Calculated properties

## monoclinic TaNbCo2 (P21/m, monoclinic), (010) face, t_film = 3.9 Å
DFT (LDA) results
mean density of states in a window of roughly ±0.2 eV centred on E_F: 1.121 states/eV per atom

## orthorhombic NbV2C (Cmcm, orthorhombic), (010) face, t_film = 13.2 Å
hybrid DFT (HSE06) results
mean density of states in a window of roughly ±0.2 eV centred on E_F: 0.467 states/eV per atom